PBEsol on HSE06 geometries run on ordered Hf0.5Zr0.5O2 in Pc, substitutional Co impurity at the Hf site (Co_Hf), polar orthorhombic phase, Hf and Zr in alternate (001) planes, charge -2, spin 3/2, about C1 symmetry, nucleus: O with 2 Zr at 2.08 to 2.20 Å, 1 Hf at 2.16 Å and 1 Co at 2.28 Å, 2.28 Å from the atom with the most spin finished: isotropic part of the ¹⁷O hyperfine tensor = -9.27 MHz, axial component of the ¹⁷O hyperfine tensor, (A∥ − A_iso)/2 = -3.09 MHz, e²qQ/h for ¹⁷O = -1.58 MHz, net unpaired spin inside the atomic Voronoi polyhedron = 0.048 electrons
LAK on r²SCAN geometries run on amorphous indium gallium oxide with an atomic In:Ga ratio of 1:1, O atom (bonded to 1 In and 2 Ga; 3.66 Å from the defect) at an O vacancy (charge 0; the missing O was bonded to 1 In and 2 Ga; nearest metals In at 1.5 Å, Ga at 1.8 Å, Ga at 2.5 Å, Ga at 3.0 Å and Ga at 3.6 Å) (remark: such values missed their lab check; a learned potential made the glass) finished: ¹⁷O NMR quadrupolar coupling parameter C_Q = 4.87 MHz
LAK on r²SCAN geometries run on amorphous indium gallium oxide with an atomic In:Ga ratio of 1:2, Ga atom (bonded to 4 O; 2.63 Å from the defect) at an O vacancy (charge 0; the missing O was bonded to 3 Ga; nearest metals Ga at 1.5 Å, Ga at 1.6 Å, Ga at 2.6 Å, In at 3.1 Å and Ga at 3.4 Å) (remark: such values missed their lab check; a learned potential made the glass) finished: C_Q(⁷¹Ga) = 16.7 MHz
ωB97X-D3(BJ) run on the transition state of the gas-phase ligand exchange NbI5 + TiCl4 → NbClI4 + TiCl3I, singlet path, step 1 of 2 finished: magnitude of ν_imag = 22 cm-1, total Hirshfeld charge of the reactant 1 fragment = -0.01 e
GGA-PBEsol run on Ti/Ir(111) (single adatom, B step, triangular microfacet) (remark: the same calculation in r2SCAN+rVV10 missed its lab check on metal adatoms) finished: atomic adsorption energy at the ascending step edge, relative to the free atom (negative if bound) = -7.948 eV
r²SCAN run on trimolybdenum silicide in Pm-3n, vacancy-mediated Pt diffusion, Mo-site substitutional–vacancy pair, vacancy also on the Mo site (remark: this method missed its lab check; an upper bound) finished: E_a for diffusion at constant c_v = 1.79 eV
LC-ωPBE-D3(BJ)/SMD//B3LYP-D4 run on the aqueous cleavage of the Si-O bond of Si(OSiH3)F2-OSiH3 (a cluster model of SiO2) by water, 6 further explicit waters, in pure water, associative path (remark: this method missed its lab check) finished: Gibbs free energy of the reactant complex relative to the separated reactants at 25 °C = 28.8 kJ/mol, ΔG of TS1 for Si-O bond formation at 25 °C with respect to the separate reactants = 39.3 kJ/mol, relative free energy ΔG of the adduct IM1 at 25 °C (separated reactants taken as zero) = 20.7 kJ/mol, Gibbs energy ΔG of the 2nd intermediate (addition complex) relative to the infinitely separated reactants at 25 °C = 19.4 kJ/mol, Gibbs free energy of TS3 (Si-O bond cleavage and H transfer) relative to the separated reactants at 25 °C = 45.3 kJ/mol, relative Gibbs energy of the post-reaction complex (25 °C, separated reactants as zero) = 29.8 kJ/mol
RPBE//rev-vdW-DF2 run on the reaction Al(CH3)2Cl* → Al(CH3)Cl* + CH3* on Al/Ir-terminated IrAl(110) precovered with 15.6 Ir per nm², 1.02 nm² cell (remark: further bonds break past the saddle) finished: E_TS relative to the gas-phase reactant = -1.08 eV
r²SCAN+rVV10 run on amorphous GeS2, reaction S-S + HBr → S-Br + H-S of one molecule with one S-S bond, mean over 3 typical bonds (remark: this method missed its lab check on reaction energies; a learned potential made the glass; many such bonds gave no path) finished: reaction energy ΔE referenced to the isolated molecule and the bare glass, negative if favorable = 0.37 eV
r²SCAN run on amorphous InGaZnO4 of low density (5.24 g/cm³), O atom (bonded to 1 In, 1 Ga and 2 Zn; 3.76 Å from the defect) at an O vacancy holding one H (charge -1; as H on metal; the missing O was bonded to 1 In, 1 Ga and 1 Zn; nearest metals Ga at 1.5 Å, Zn at 1.7 Å, In at 2.3 Å, Zn at 3.0 Å and Zn at 3.3 Å) (remark: not checked against measurements; a learned potential made the glass; it may ionize in a larger cell; metals trap two of the electrons, and in HSE06 such forms are almost never as stable as charge +1; without the cell's charged background, about 0.2 eV higher per unit of positive charge; with the core hole its sign may differ) finished: initial-state contribution to the O 1s binding energy shift from the average over O atoms in the defect-free film = -0.06 eV, initial-state chemical shift of the O 1s XPS binding energy from the same atom's defect-free value = -0.11 eV
r²SCAN+rVV10 run on a 4-atom Ir cluster on α-cristobalite SiO2(101) with 2.4 OSiMe3 and 2.4 OH per nm², unreacted with the surface (remark: this method missed its lab check; may include a change of the surface itself; an atom lies within the surface; rests on an intact structure that is metastable against reacting with the surface; the flat form isn't level) finished: heaped or upright form energy, taken relative to the flat-lying form = 0.33 eV
harmonic transition-state theory on optB88-vdW//rev-vdW-DF2 run on reaction Si3H8* → SiH3SiH2* + SiH3* on Ni-terminated δ-Ni2Si(100) (axes b < a < c) precovered with 5.7 CO per nm², cell cross-section 1.05 nm^2 (remark: the same calculation in rev-vdW-DF2 missed its lab check on clean surfaces' barriers; the barrier may be too high, as the path starts above the reactants' lowest state) finished: log10 γ (reaction probability per gas-phase collision with the surface, no blocking by the layer, 300 °C) = -3.0
PW6B95-D3(BJ)//ωB97X-D3(BJ) run on product complex of the gas-phase protolysis MnCp2 + CH3C(O)OH → Mn(CH3C(O)O)Cp + CpH, sextet (remark: not checked against measurements; a ground state's spin is unsure) finished: ΔH_298 with respect to the isolated reactants = -67.4 kJ/mol
HSE06 run on zinc-blende gallium arsenide, interstitial N (N_i), ground-state configuration in each charge state finished: relaxation volume in charge state 0 = 11.0 Å3, minimum dE_f/dε over defect orientations for biaxial tensile strain in the (001) plane, charge state 0 = -119 meV/%, maximum dE_f/dε over defect orientations for biaxial tensile strain in the (001) plane, charge state 0 = 67 meV/%, dE_f/dε for uniaxial stress ∥ [110] (ε > 0 in tension, q = 0, min. over orientations) = -58 meV/%, strain sensitivity of the defect formation energy under [110] uniaxial tensile stress, signed maximum over orientations (q = 0) = 83 meV/%
GGA-PBEsol run on clean Mo(110) surface, band of the scissor of CH2 bonded to C and Ru (mixed with the C-C stretch of CH2 bonded to C and Ru; 2 modes per cell) at the reacting site after the step Ru(dmbd)(CO)3 → Ru(dmbd)(CO)2* + CO* (dmbd = 2,3-dimethylbutadiene), supercell cross-section 1.1 nm² (remark: not checked against measurements; the product may have lower forms) finished: IR band intensity per simulation cell (electric field along the surface normal) = 0.2 km/mol
r²SCAN+rVV10 run on bare h-La2O3(0001) slab, ligand transfer O* + SOCl2 → O-SOCl* + Cl*, which hands Cl to a top La atom (originally bonded to 6 O), 1.20 nm^2 surface supercell finished: length of the Cl–La bond formed in the reaction, in the product geometry = 2.90 Å, length of the S–O bond formed in the reaction, in the product geometry = 1.55 Å
HSE06 + transition-state theory with a kT/h prefactor run on vacant oxygen site near the boundary between amorphous SiO2 and the (-201) face of β-phase Ga2O3, 6.1 Å into the β-Ga2O3 from interface 1, total charge +2, reaction: H in the O vacancy + H on a nearby anion → the vacancy + H2 (remark: one path at one site in one model; not checked against measurements) finished: log10(k_f/s⁻¹) with zero-point energy correction at 125 °C = 0.2, log10(k_f/s⁻¹) with zero-point energy correction at 400 °C = 5.7, log10 k_r (s⁻¹, ZPE-corrected, T = 125 °C) = 7.7, log10 k_r (s⁻¹, ZPE-corrected, T = 400 °C) = 10.0
r²SCAN+rVV10 run on clean SrO-terminated tetragonal SrTiO3(001) surface after substitution of 5.0 O nm⁻² by 2 F each, 1.21 nm^2 surface supercell (remark: a rebuilt layer, which a real surface needn't reach; from a provisional projection) finished: ICOHP_avg,before of retained Sr–O back bonds for surface Sr that ends up bonded to 4 added F = -0.59 eV, ⟨ICOHP⟩ of intact Sr–O backbonds, after modification, surface Sr with 4 added F = -0.54 eV
RPBE//rev-vdW-DF2 run on NH3* → NH2* + H* on Ru(0001) precovered with 1.3 cod nm⁻², 1.59 nm² cell, cod: 1,5-cyclooctadiene (remark: any barrier to entering the layer is left out) finished: E_TS relative to the gas-phase reactant = 0.90 eV
PBEsol ΔSCF on r²SCAN+rVV10 geometries run on bare Pnma-NiSi(010) (shortest cell edge along b), surface Ni atom (bonded to H and 4 Si, and to Si of the adsorbate; 0.1 Å above the adsorbate-free surface's top heavy atom) beside intact adsorbed SiH2(NHtBu)2, adsorbed at an areal density of 0.44/nm² (remark: its lab check passed, but had no case like this; the thin slab distorts; the surface is metastable, as it has a lower form; its calibration, in a metal, may not carry over) finished: Ni 2p3/2 binding energy (referenced to the Fermi level, calibrated to one measured line) = 853.45 eV
r²SCAN+rVV10 run on amorphous Zr2Al2O7, reaction Al-O + HCl → Al-Cl + H-O of one molecule with one Al-O bond, at one 1.83 Å bond picked for a low product, with the attacked Al bonded to 5 O, and the leaving O to 2 Al and 1 Zr at angles of 111° and 127° to the bond, in the product (remark: a learned potential made the glass; other bonds change too; the molecule splits at another bond first; the attacked bond doesn't fully break) finished: partial charge of the attacked aluminum from Bader analysis = 2.51 e, atoms-in-molecules (AIM) net charge of the leaving oxygen = -1.50 e, net Bader charge on the reacting molecule's Cl = -0.80 e, net atomic charge of the transferred H from Bader analysis = 0.64 e
ωB97M-V/C-PCM//B3LYP-D4 run on the aqueous cleavage of the Si-N bond of Si(OSiH3)2(NH2)-NHSiH3 (a cluster model of silicon oxynitride) by HO2⁻ (keeping its O-O bond), 3 further explicit waters, etchant at 1 mol/L, associative path (remark: this method missed its lab check) finished: Gibbs free energy of the reactant complex relative to the separated reactants at 25 °C = 20.4 kJ/mol, relative free energy ΔG of the adduct IM1 at 25 °C (separated reactants taken as zero) = -1.1 kJ/mol, TS2 free energy referenced to the free reactants (H-transfer step, T = 25 °C) = 27.3 kJ/mol, Gibbs energy ΔG of the 2nd intermediate (addition complex) relative to the infinitely separated reactants at 25 °C = 29.2 kJ/mol, Gibbs free energy of TS3 (Si-N bond cleavage) relative to the separated reactants at 25 °C = 39.7 kJ/mol, relative Gibbs energy of the post-reaction complex (25 °C, separated reactants as zero) = -22.8 kJ/mol
r²SCAN run on Be-substituted 3C-SiC (F-43m) at a doping level of 3.0×10²¹ atoms/cm³ (6.25% of Si lattice positions), neutral dopants in a periodic supercell, lattice constants fixed at the undoped r2SCAN values, -43m site symmetry, without SOC (remark: the same calculation in HSE06 missed its lab check; another form is close in energy, and other methods may prefer it) finished: hole optical mass from rigid-band filling of the pure host to the same carrier concentration = 0.764 m₀, unscreened free-carrier plasma energy from rigid emptying of the undoped host's valence bands to the same hole concentration = 3.30 eV
RPBE on r²SCAN geometries run on Ti2AlN (titanium aluminum nitride) in P63/mmc, substitutional Cd impurity at the Al site (Cd_Al) (remark: not checked against measurements) finished: defect formation energy of dissolved Cd, chemical potentials fixed by bulk Cd and bulk Al = 0.99 eV
PBEsol ΔSCF on HSE06 geometries run on amorphous HfO2 on an amorphous InGaZnO4 substrate, O atom (bonded to 2 Ga at 1.91 to 2.02 Å and 2 In at 2.17 to 2.48 Å; 4.4 Å from the defect's centre; 4.4 Å into the amorphous InGaZnO4 from the interface) at an O vacancy (charge +2; 0.9 Å into the amorphous InGaZnO4 from the interface) in a stack (remark: atoms' shifts narrowly missed their lab check; one small model of the interface; includes a wider rearrangement of the stack) finished: O 1s BE shift (reference: mean peak position inside the amorphous InGaZnO4, defect absent) = 0.79 eV, ΔE_init(O 1s) relative to the mean binding energy inside defect-free a-InGaZnO4 = 0.89 eV, screening contribution to the O 1s binding-energy shift with respect to the average inside the a-InGaZnO4 without the defect = -0.10 eV
ωB97M-V/SMD//B3LYP-D4 run on Si(CH3)(OH)2–OSiH3 + H3PO4 (aqueous Si–O cleavage, low-k organosilicate cluster model), associative alternative to the lowest reaction path identified, at 1 M etchant with 2 more explicit waters (remark: this method missed its lab check) finished: effective activation Gibbs energy at 25 °C (maximum rise above the lowest preceding minimum, reactants included) = 81.4 kJ/mol
r²SCAN run on amorphous In-Ga-Zn-O (In:Ga:Zn = 2:3:1), O atom (bonded to 2 In and 1 Ga; 2.98 Å from the defect) at interstitial H (charge -1; as a hydroxyl; nearest metals In at 2.6 Å, In at 2.7 Å, In at 2.7 Å, In at 2.8 Å and In at 2.9 Å) (remark: not checked against measurements; a learned potential made the glass; it may ionize in a larger cell; metals trap two of the electrons, and in HSE06 such forms are almost never as stable as charge +1; includes a lasting rearrangement of the glass; without the cell's charged background, about 0.2 eV higher per unit of positive charge; with the core hole its sign may differ) finished: initial-state contribution to the O 1s binding energy shift from the average over O atoms in the defect-free film = -0.44 eV, initial-state chemical shift of the O 1s XPS binding energy from the same atom's defect-free value = -0.16 eV
r²SCAN run on Br_S-doped wurtzite CdS (P63mc, 2.78% of S sites, 5.5×10²⁰ cm⁻³), periodically repeated neutral impurities, r2SCAN+rVV10 lattice of the pure host (remark: not checked against measurements) finished: SOC-induced change in E_F − E_CBM (undoped host, rigid-band approximation, same electron concentration) = 0.000 eV
HSE06-D3(BJ)//r²SCAN+rVV10 run on H-terminated Si0.5Ge0.5(100)-(2×1) with one H per dimer atom, etch step (*GeH)(*Si)2SiH + H(g) → (*GeH)(*Si)SiH2 + *Si• (H• breaking the Si-Si back bond), at a site with one Si that starts bonded to H at 1.49, Si at 2.35, Si at 2.36 and Ge at 2.46 Å, whose 2.36 Å bond breaks, 1.22 nm² cell (remark: its k-points omit Γ, so the gap may be too wide; one random arrangement of the alloy) finished: computed E_gap (thin slab, incl. surface states, before reaction) = 2.07 eV, vacuum-aligned HOMO level of the starting slab = -5.27 eV, lowest unoccupied level of the slab relative to the vacuum level before reaction = -3.20 eV, computed E_gap (thin slab, incl. surface states, products adsorbed) = 1.20 eV
r²SCAN on HSE06 geometries run on wurtzite aluminum nitride, substitutional Ag impurity at the Al site (Ag_Al), charge -1, spin 1/2, about C3v symmetry, nucleus: Al with 4 N at 1.86 to 1.91 Å, 1.86 Å from the atom with the most spin, mean of 3 alike finished: ²⁷Al C_Q = 3.89 MHz, net unpaired spin inside the atomic Voronoi polyhedron = 0.000 electrons
rev-vdW-DF2//r²SCAN+rVV10 run on Ge(111), with one H on each top Ge atom, etch step (*Ge)GeH(OH)2 + HF(g) → *GeH + GeHF(OH)2(g) (HF breaking the last Ge-Ge back bond), 1.25 nm² cell (remark: r2SCAN+rVV10 missed its lab check on barriers) finished: activation energy E_a with respect to the adsorbed reactant state = 1.77 eV, E(TS) − E(separated reactants) = 1.26 eV, reverse activation energy relative to the adsorbed products = 1.46 eV
ωB97M-V//ωB97X-D3(BJ) run on the gas-phase protolysis SiHClI2 + HI → SiHI3 + HCl finished: reaction enthalpy ΔH_r (298 K) = 16.1 kJ/mol, reaction Gibbs energy Δ_rG at 100 °C and 1 bar = 20.9 kJ/mol, reaction Gibbs energy Δ_rG at 200 °C and 1 bar = 22.5 kJ/mol, reaction Gibbs energy Δ_rG at 300 °C and 1 bar = 24.1 kJ/mol, reaction Gibbs energy Δ_rG at 400 °C and 1 bar = 25.8 kJ/mol